Calculated properties

## Al(CH3) adsorbed on Rh(100), lateral cell area: 1.16 nm²
optB88-vdW//rev-vdW-DF2 results
remark: not checked against measurements; at best metastable in rev-vdW-DF2; a forced packing, past saturation
average formation energy per adsorbed species at 11.2 per square nanometre, referred to solid aluminum and the gases CH4 and H2: -1.23 eV
average formation energy per adsorbed species at 12.0 per square nanometre, referred to solid aluminum and the gases CH4 and H2: -0.88 eV

## Al(CH3)3 on PF3-covered, Al-terminated RuAl(100) (PF3 coverage 1.9 nm⁻²), lateral cell area: 1.07 nm²
RPBE//rev-vdW-DF2 results
remark: the same calculation in rev-vdW-DF2 missed its lab check on clean surfaces; an adsorbed state may be short-lived
adsorption energy E_ads (negative = bound): -0.62 eV
shift in adsorption energy vs. the clean surface (positive if weaker): -0.07 eV

## amorphous In-Ga-Zn oxide (In:Ga:Zn = 2:3:1), O atom (bonded to 3 Ga; 2.53 Å from the defect) at an O vacancy (charge +2; the missing O was bonded to 2 In, 1 Ga and 1 Zn; nearest metals In at 2.1 Å, Ga at 2.2 Å, In at 2.3 Å, Zn at 2.6 Å and In at 3.2 Å)
LAK on r²SCAN geometries results
remark: such values missed their lab check; a learned potential made the glass
electric quadrupole coupling constant C_Q of the O-17 nucleus: 4.29 MHz

## reaction Ru(tmm)(CO)3* → Ru(CO)3* + tmm* on Ru(10-15) precovered with 2.4 tmm per nm², 1.69 nm² cell, tmm: trimethylenemethane
harmonic transition-state theory on optB88-vdW//rev-vdW-DF2 results
remark: the same calculation in rev-vdW-DF2 missed its lab check on clean surfaces' barriers; the barrier may be far too high, as the path may not begin at the reactant's lowest pose; may be too fast, as any rise to the separated fragments isn't counted
log10 γ (reaction probability per gas-phase collision with the surface, no blocking by the layer, 300 °C): 0.0

## amorphous In-Ga-O with In:Ga = 3:1, O atom (neighbours In at 2.05 Å (which has 5 O), In at 2.11 Å (6 O), In at 2.12 Å (5 O)), quenched structure 8, no defects, broadening of 1 eV, energy axis shifted so the ZnO peak matches experiment
r²SCAN with a full core hole results
remark: such values missed their lab check; a learned potential made the glass
E_onset (O K-edge, σ = 0.25 Mb): 531.30 eV
absorption-weighted mean photon energy ⟨E⟩ at the O K edge from 528 to 548 eV: 538.37 eV
1st peak energy in O K-XANES (of 5 peaks): 532.9 eV
O K-edge absorption peak energy (2nd of 5 peaks): 535.7 eV
O K-edge XAS peak energy E_peak (3rd of 5): 539.3 eV
location of the 4th of 5 maxima in the O K-edge absorption cross-section: 541.4 eV

## (100) silicon with a 2×1 dimer reconstruction and every dimer atom singly Cl-terminated, etch step (*Si)2(*SiCl)SiCl + H2O(g) → (*Si)2SiCl(OH) + *SiHCl (H2O breaking the Si-Si dimer bond), 1.18 nm² slab model
transition-state theory on HSE06-D3(BJ)//r²SCAN+rVV10 with a ωB97M-V cluster correction results
remark: r2SCAN+rVV10 missed its lab check on barriers
log10 of the rate constant in s⁻¹ for passage from the adsorbed state through the TS at 25 °C: -12.9
log10 of the rate constant in s⁻¹ for passage from the adsorbed state through the TS at 250 °C: -2.1
log10 of the rate constant in s⁻¹ for passage from the adsorbed state through the TS at 600 °C: 3.6

## O vacancy near the interface of SiO2 on the ±c polar faces of 4H-SiC, 5.2 Å into the amorphous SiO2 from interface 1, the Si face, (0001), of 4H-SiC against SiO2, total charge 0, reaction: Si-Si + a free H atom → Si• + H-Si, or a bridge of H
r²SCAN+rVV10 results
remark: one path at one site in one model; the start is hardly a minimum; not checked against measurements
IS energy w.r.t. neutral site + H atom at infinite separation: -0.14 eV

## amorphous In-Zn oxide (In:Zn = 1:3), Zn atom (neighbours O at 1.85, 1.87 and 2.04 Å; nearest metal Zn at 2.87 Å; 2.71 Å from the defect) at an O vacancy holding one H (charge 0; as H on metal; the missing O was bonded to 4 Zn; nearest metals Zn at 1.9 Å, Zn at 2.1 Å, Zn at 2.1 Å, Zn at 2.7 Å and Zn at 3.3 Å)
LAK on r²SCAN geometries results
remark: a learned potential made the glass; the structure isn't a minimum in HSE06; it may ionize in a larger cell; this form is never the stable one in HSE06
s-like net spin within the atom's PAW radius: 0.020 electrons
α minus β p-electron population in the atom's PAW sphere: 0.034 electrons
net spin of d character in the atom's projector augmented-wave sphere: 0.015 electrons

## monoclinic hafnium(IV) oxide, Ti–Li defect pair (Ti_Hf–Li_i), charge +1, atom: Ti with 7 O at 1.91 to 2.49 Å and 1 Li at 2.37 Å, part of the defect
PBEsol ΔSCF on r²SCAN geometries results
remark: such values missed their lab check, which had only other elements
Ti 2p core-level shift with respect to Ti_Hf in the 0 charge state: 0.22 eV

## lead(II) zirconate (PbZrO3) [Pbam], Li substituting for Pb, site 4g, CN = 4 (O), d_avg = 2.50 Å
DD-RSH-CAM results
shortest Li–O separation, defect charge +3: 1.96 Å
displacement of Li from the lattice site in charge state +3: 0.78 Å
shortest Li–O separation, defect charge -1: 1.91 Å
displacement of Li from the lattice site in charge state -1: 0.86 Å

## reaction SiCl4* → SiCl3* + Cl* on Si-terminated IrSi(011) (axes b < a < c) precovered with 10.2 P per nm², lateral cell area: 1.57 nm²
harmonic transition-state theory on optB88-vdW//rev-vdW-DF2 results
remark: the same calculation in rev-vdW-DF2 missed its lab check on clean surfaces' barriers; DFT didn't follow the whole path
log10(k1/s⁻¹), forward step, T = 200 °C: 5.1
log10(k1/s⁻¹), forward step, T = 300 °C: 6.3
log10(k1/s⁻¹), forward step, T = 400 °C: 7.2
log10 of the reactive sticking probability at 300 °C: -5.7

## sapphire (aluminum(III) oxide), Li substituting for Al, -1 charge state, S = 1/2, symmetry close to C1
DD-PBE0 on HSE06 geometries results
spin population summed over all Al atoms: -0.02 electrons
spin population summed over all Li atoms: 0.00 electrons
spin population summed over all O atoms: 1.02 electrons

## amorphous Ga-Zn-O with Ga:Zn = 2:1, Ga atom (bonded to 4 O; 2.96 Å from the defect) at interstitial H (charge -1; as H on metal; nearest metals Zn at 1.6 Å, Zn at 1.7 Å, Zn at 2.8 Å, Ga at 3.0 Å and Zn at 3.1 Å)
LAK on r²SCAN geometries results
remark: such values missed their lab check; a learned potential made the glass; usually not the lowest form at this charge
NQCC C_Q for Ga-71: 13.0 MHz

## gaseous SbHMe2, name: hydridodimethylantimony
G0W0@ωB97X-D3(BJ)//ωB97X-D3(BJ) results
remark: not checked against measurements
ionisation energy of occupied level 2, counted from the highest, degenerate levels grouped: 10.8 eV
ionisation energy of occupied level 3, counted from the highest, degenerate levels grouped: 11.3 eV
ionisation energy of occupied level 4, counted from the highest, degenerate levels grouped: 14.1 eV
ionisation energy of occupied level 5, counted from the highest, degenerate levels grouped: 14.6 eV
ionisation energy of occupied level 6, counted from the highest, degenerate levels grouped: 17.1 eV
ionisation energy of occupied level 7, counted from the highest, degenerate levels grouped: 22.2 eV

## excess carbon atom in a-WN, single-cell result, most stable binding site, local environment W 2.01, 2.01, 2.22, 2.22, 2.31 Å, without zero-point energy
r2SCAN results
remark: not checked against measurements; a most stable site has a host atom moved to another place, and a lower one may have been missed; a learned potential made the glass
dissolution energy at the most stable site, per atom, with diamond as reference: 0.14 eV

## gas-phase electron-impact dissociative ionization Cr(CO)4(PH3) + e⁻ → CO⁺ + Cr(CO)3(PH3) + 2e⁻
B2GP-PLYP-D3(BJ)//ωB97X-D3(BJ) results
remark: not checked against measurements
thermodynamic threshold (T = 0 K): 15.92 eV

## β-trisilicon tetranitride, Os substituting for Si, charge +1, spin 1/2, about Cs symmetry, nucleus: Os with 4 N at 1.84 to 1.96 Å, part of the defect and with the most spin
HSE06 results
remark: transition-metal guests' couplings missed their lab check; the orbital term is left out, and may be large; the isotropic part lacks core polarization; in a test radical the isotropic part was over 25% off the all-electron value
¹⁸⁹Os anisotropic hyperfine parameter b (A∥ = a + 2b): -73.3 MHz

## gaseous HfH(NMe2)3, name: tris(dimethylamido)hydridohafnium
binary-encounter-Bethe (BEB) theory on Hartree-Fock orbitals with an ωB97M-V threshold results
remark: not checked against measurements
σ_ion (total, electron impact, 10 eV): 0.838 Å²
σ_ion (total, electron impact, 12 eV): 2.10 Å²
σ_ion (total, electron impact, 15 eV): 4.60 Å²

## bare Mo(110), ordered monolayer of the sulfonic acid C10H5F17O3S (R-SO3H → RSO3* + ½ H2, R = 1H,1H,2H,2H-perfluorodecyl)
optB88-vdW on rev-vdW-DF2 geometries results
remark: this kind of calculation missed its lab check
packing density with the lowest energy per molecule among 2.38, 2.86 and 3.58: 3.58 molecules/nm²

## chlorine-on-oxygen substitutional defect in InGaZnO4 (amorphous), O site originally coordinated by Zn (1.91 Å) and three In (2.16, 2.16 and 2.29 Å)
DD-PBE0 results
remark: a learned potential made the glass; not checked against measurements; one site in one model
Fermi level, counted upwards from the conduction band minimum, at which the ion takes two electrons and parts into a neutral O vacancy and a distant ion (charge +1): 0.09 eV

## cubic ceric oxide, Ar at an interstitial site
r2SCAN results
remark: the guest may have taken a host atom's site
shortest Ar–O separation, defect charge +2: 2.53 Å

## zinc-blende SiGe, C–H defect pair (C_Si–H_i), atomically ordered alloy, net magnetization 1 μB/cell (q = 0), 0 μB/cell (q = -1), metastable structure at q = -1
DD-r²SCAN results
remark: the same atoms are lower as another defect; such barriers missed their lab check, and real ones can be far lower
classical electron capture barrier at charge 0 from the configuration coordinate diagram: 0.02 eV
Marcus barrier height for electron trapping at the defect with charge 0: 0.00 eV
Eb (Marcus), hole capture, q = -1: 0.71 eV

## the reaction CF2C(O)CHC(CF)O* → CC(O)CHC(CF2)O* + F* on Al/Cu-terminated η2-CuAl(001) (axes b < c < a)
harmonic transition-state theory on rev-vdW-DF2 results
remark: this method missed its lab check on barriers
log10(k1/s⁻¹), forward step, T = 200 °C: 8.9
log10(k1/s⁻¹), forward step, T = 300 °C: 9.6
log10(k1/s⁻¹), forward step, T = 400 °C: 10.2
log10 of the reverse rate coefficient in s⁻¹ per surface site at 300 °C, for unit coverages of the reacting species: -12.6

## amorphous Ga2O3, Ga atom (bonded to 4 O at 1.84 to 1.87 Å) (the lower in coupling of 2 such), defect-free, quenched sample 5
LAK on r²SCAN geometries results
remark: such values missed their lab check; a learned potential made the glass
NQCC C_Q for Ga-71: -13.2 MHz

## gaseous CuCl(OH), name: chloro(hydroxo)copper
binary-encounter-Bethe (BEB) theory on Hartree-Fock orbitals with an ωB97M-V threshold results
remark: not checked against measurements
k_ion (Maxwellian electrons, kBT = 2 eV): 1.2e-16 m³/s
k_ion (Maxwellian electrons, kBT = 3 eV): 1.2e-15 m³/s
k_ion (Maxwellian electrons, kBT = 5 eV): 8.6e-15 m³/s

## a-InGaZnO (In:Ga:Zn = 1:3:2), O atom (bonded to 3 Ga; 3.48 Å from the defect) at an O vacancy holding two H (charge 0; as two H on metals; the missing O was bonded to 1 Ga and 3 Zn; nearest metals Zn at 1.7 Å, Zn at 2.0 Å, Ga at 2.3 Å, Zn at 2.9 Å and Ga at 3.2 Å)
HSE06 on r²SCAN geometries results
remark: such values missed their lab check; a learned potential made the glass
electric quadrupole coupling constant C_Q of the O-17 nucleus: 5.90 MHz

## a-InGaZnO (In:Ga:Zn = 2:1:3), In atom (bonded to 4 O; 3.90 Å from the defect) at an O vacancy (charge 0; the missing O was bonded to 3 In; nearest metals In at 1.9 Å, In at 2.0 Å, In at 2.6 Å, Ga at 2.7 Å and Ga at 3.2 Å)
LAK on r²SCAN geometries results
remark: such values missed their lab check, which had only other elements; a learned potential made the glass
C_Q(¹¹⁵In): -117 MHz

## amorphous In-Ga-O with In:Ga = 1:2, O atom (bonded to 2 In and 2 Ga; 4.00 Å from the defect) at interstitial H (charge -1; as H on metal; nearest metals In at 1.8 Å, Ga at 2.3 Å, Ga at 2.5 Å, In at 3.0 Å and In at 3.1 Å)
LAK on r²SCAN geometries results
remark: such values missed their lab check; a learned potential made the glass; usually not the lowest form at this charge
electric quadrupole coupling constant C_Q of the O-17 nucleus: -2.88 MHz

## ZrSSe (Se-Zr-S from the top) on PtSe2 halfway between AbC AcB and AbC BaC stacking, stacking listed bottom to top, anions in uppercase, layers strained to a common in-plane lattice constant
HSE06-D3(BJ) on r²SCAN+rVV10 geometries results
remark: not checked against measurements
electrostatic potential offset between vacuum plateaus (top minus bottom): -9.4 mV

## carbon (C) [Fd-3m], Tc at a substitutional site, charge +1, spin 1, about Td symmetry, nucleus: C with 4 C at 1.51 to 1.56 Å, 2.58 Å from the atom with the most spin, mean of 12 alike
HSE06 results
¹³C isotropic hyperfine parameter a_iso: 16.5 MHz
dipolar ¹³C hyperfine coupling constant T (A∥ = a_iso + 2T): 2.00 MHz
net unpaired spin inside the atomic Voronoi polyhedron: 0.025 electrons
spin-up minus spin-down s occupation in the atom's PAW sphere: 0.005 electrons
net p-electron spin within the atom's projector augmented-wave sphere: 0.015 electrons

## OH-terminated amorphous Ta2O5 (4.7 OH nm⁻²), Cl atom (in CH3AlCl; bonded to Al; accepting an H bond from O) of the adsorbed product of the step O-H* + AlMe2Cl → O-AlMeCl* + CH4, adsorption density 0.79 nm⁻²
PBEsol ΔSCF on r²SCAN+rVV10 geometries results
remark: its lab check passed, but had no case like this; one small patch, and a learned potential made the glass; the surface is metastable, as it has a lower form; the product may have lower forms
binding energy Eb of the chlorine 2p3/2 level with respect to the vacuum level of the surface without adsorbates (calibrated to one measured line): 203.09 eV

## hafnium(IV) carbide (HfC) [Fm-3m], one B atom captured by the C monovacancy, B adjacent to 6 Hf
r²SCAN+rVV10 on rescaled r²SCAN geometries results
remark: not checked against measurements
interstitial B–vacancy binding energy without zero-point correction (positive = attractive): 3.03 eV
B–vacancy binding energy (relative to interstitial B, positive for attraction, with r2SCAN ZPE correction): 3.04 eV